First-principles data

orthorhombic Ti4TaN3 (Cmcm) by DFT-r2SCAN -> bulk modulus 229 GPa
tetragonal TiWSi4 (P4/mmm) by DFT-PBEsol -> bulk modulus 188 GPa
Cs2Cr2Te3 (P-1) by DFT-r2SCAN -> bulk modulus 12 GPa
trigonal Ga3AlAs4 (P3m1) by r2SCAN+rVV10 -> bulk modulus 75 GPa
triclinic Nb3V5O20 (P1) by r2SCAN+U -> bulk modulus 41 GPa
tetragonal MgGa2Te2 (I4_1/amd) by r2SCAN+rVV10 -> bulk modulus 43 GPa
orthorhombic InSb (indium monoantimonide) (Pbam) by r2SCAN+rVV10 -> bulk modulus 28 GPa; vs experiment: InSb (zincblende, F-43m): bulk modulus 47.4 GPa
cubic Ba6ZrO8 (Fm-3m) by r2SCAN+rVV10 -> bulk modulus 83 GPa
tetragonal W3B4 (P-4m2) by DFT-r2SCAN -> bulk modulus 347 GPa
hexagonal RaThHg2Pb2 (P-6m2) by DFT-PBEsol -> bulk modulus 48 GPa
monoclinic KMnFeO4 (P2_1/m) by r2SCAN+U -> bulk modulus 84 GPa
monoclinic TiSn3O8 (Pc) by DFT-r2SCAN -> bulk modulus 195 GPa